Formula  Space group  Case  Theory  γ_surf [J/m^2]
(0 0 1) Ga6Ni5 surface  Immm, no. 71  t_film = 5.9 Å  SevenNet-0 (machine-learned potential)  0.91